First-principles data

| Formula | Space group | Method | Result |
|---|---|---|---|
| OsGa2 | Fddd | r²SCAN | D_calc 12.91 g/cm³; signed distance to the hull of all other phases (positive above) 60 meV atom⁻¹; E_coh 4.80 eV per atom |
| NaSc2Ti4Nb4N11 | P63mc | r²SCAN | D_calc 5.98 g/cm³; signed distance to the hull of all other phases (positive above) 18 meV atom⁻¹; E_coh 6.51 eV per atom; DOS(EF) 0.19 per eV per atom |